Q: What does rVV10 give for PbIn2F4 (space group I4/mmm) (remark: without LO-TO splitting)?
A: The highest optical phonon frequency at Γ is 317 cm-1.

Task: estimate the HSE06 result for B5PAsSb3 (space group R3m) (biaxially strained by -1.5% in the (10-10) plane) (remark: without LO-TO splitting).
Answer: highest optical phonon frequency at Γ 799 cm-1

Q: What does PET-OMAD-S (machine-learned potential) give for NaGaSe2 (space group R-3m) (remark: without LO-TO splitting)?
A: The highest optical phonon frequency at Γ is 236 cm-1.

Task: estimate the GFN1-xTB (tight binding) result for Bi3SbSe6 (space group R3m) (remark: without LO-TO splitting).
Answer: highest optical phonon frequency at Γ 240 cm-1

Q: What does PET-OMAD-S (machine-learned potential) give for Ga3AlN2P2 (space group Cmm2) (remark: without LO-TO splitting)?
A: The highest optical phonon frequency at Γ is 549 cm-1.

Task: estimate the GGA-PBEsol result for CdCaAsH (space group P63mc) (remark: without LO-TO splitting).
Answer: highest optical phonon frequency at Γ 1331 cm-1

Q: What does MACE-MPA-0 (machine-learned potential) give for Ag2Ba (space group P6/mmm) (remark: without LO-TO splitting)?
A: The highest optical phonon frequency at Γ is 117 cm-1.

Q: What does HSE06 give for CuZn3 (space group I4/mmm) (in the Au3Cu lattice) (remark: without LO-TO splitting)?
A: The highest optical phonon frequency at Γ is 127 cm-1.

Task: estimate the r²SCAN result for Zn2HgCdSe4 (space group Cm) (+2% uniaxial strain parallel to [100]) (remark: without LO-TO splitting).
Answer: highest optical phonon frequency at Γ 207 cm-1

Q: What does r²SCAN give for Al2PtMo (space group P4/mmm) (in the MoCuAl2 lattice) (remark: doubtful: differences from other cells or methods may come from unequal k-meshes, smearings or other settings; without LO-TO splitting)?
A: The highest optical phonon frequency at Γ is 384 cm-1.

Task: estimate the LDA+U result for TiK2TeO6 (space group Fm-3m) (in the K2HfTeO6 lattice) (remark: without LO-TO splitting).
Answer: highest optical phonon frequency at Γ 739 cm-1

Q: What does vdW-DF2 give for Nb2CuSb3 (space group P-4m2) (remark: without LO-TO splitting)?
A: The highest optical phonon frequency at Γ is 190 cm-1.

Task: estimate the r²SCAN result for SrCa3Ag6In2 (space group R3m) (remark: without LO-TO splitting).
Answer: highest optical phonon frequency at Γ 173 cm-1

Q: What does HSE06 give for Ga3RhLa (space group I4mm) (in the LaRhSi3 lattice) (remark: without LO-TO splitting)?
A: The highest optical phonon frequency at Γ is 287 cm-1.

Q: What does r²SCAN give for BeCu2SnTe4 (space group I-42m) (remark: without LO-TO splitting)?
A: The highest optical phonon frequency at Γ is 457 cm-1.

Q: What does MACE-MPA-0 (machine-learned potential) give for CdY2Ag (space group P4/mmm) (+1.2% biaxial strain in the (001) plane) (remark: without LO-TO splitting)?
A: The highest optical phonon frequency at Γ is 122 cm-1.

Q: What does GGA-PBEsol give for Ag2ZnSnS4 (AZTS) (space group Pc) (remark: without LO-TO splitting)?
A: The highest optical phonon frequency at Γ is 342 cm-1.

Q: What does HSE06+D3(BJ) give for AlBi3Se6 (space group R3m) (remark: without LO-TO splitting)?
A: The highest optical phonon frequency at Γ is 316 cm-1.

Task: estimate the Hartree-Fock+SOC result for Cd2BaO3 (space group Immm) (remark: without LO-TO splitting).
Answer: highest optical phonon frequency at Γ 437 cm-1

Task: estimate the SevenNet-l3i5 (machine-learned potential) result for ZnPt3V2 (space group P4/mmm) (+0.75% uniaxial strain parallel to [001]) (remark: without LO-TO splitting).
Answer: highest optical phonon frequency at Γ 275 cm-1

Q: What does PET-MAD-S 1.6 (machine-learned potential) give for Hg3ZnTe4 (space group Amm2) (remark: without LO-TO splitting)?
A: The highest optical phonon frequency at Γ is 163 cm-1.

Q: What does MACE-MPA-0 (machine-learned potential) give for stannite ZnAg2GeS4 (remark: without LO-TO splitting)?
A: The highest optical phonon frequency at Γ is 330 cm-1.

Q: What does MACE-MPA-0+D3(BJ) (machine-learned potential) give for AuNaRb3ICl2 (space group Pm) (remark: without LO-TO splitting)?
A: The highest optical phonon frequency at Γ is 149 cm-1.

Task: estimate the optB88-vdW result for HfMoSe2Te2 (space group P-3m1) (remark: without LO-TO splitting).
Answer: highest optical phonon frequency at Γ 240 cm-1

Task: estimate the r²SCAN result for ZnCaBaCs2Se4 (space group Cm) (+3% biaxial (010) strain at constant perpendicular cell length) (remark: without LO-TO splitting).
Answer: highest optical phonon frequency at Γ 251 cm-1

Task: estimate the r²SCAN result for ZnPbK2F6 (space group Fm-3m) (remark: without LO-TO splitting).
Answer: highest optical phonon frequency at Γ 505 cm-1

Task: estimate the HSE06 result for Al4CO4 (aluminium tetraoxycarbide) (space group I-4) (remark: without LO-TO splitting).
Answer: highest optical phonon frequency at Γ 845 cm-1

Task: estimate the GGA-PBEsol result for ZnTiF6 (zinc fluorotitanate) (space group Fm-3m) (biaxially strained by -3% in the (001) plane) (remark: without LO-TO splitting).
Answer: highest optical phonon frequency at Γ 727 cm-1

Q: What does GGA-PBEsol give for Hg2KBSe2S2 (space group Pmn21) (remark: without LO-TO splitting)?
A: The highest optical phonon frequency at Γ is 663 cm-1.

Q: What does SOGGA give for Au2KPSe4 (space group I222) (1.5 GPa) (remark: without LO-TO splitting)?
A: The highest optical phonon frequency at Γ is 417 cm-1.

Task: estimate the GGA-PBEsol result for Al3P2As (space group Imm2) (at 2 GPa) (remark: without LO-TO splitting).
Answer: highest optical phonon frequency at Γ 445 cm-1

Task: estimate the r²SCAN result for TaCoCu4 (space group F-43m) (on the lattice of TaIrCu4) (remark: without LO-TO splitting).
Answer: highest optical phonon frequency at Γ 395 cm-1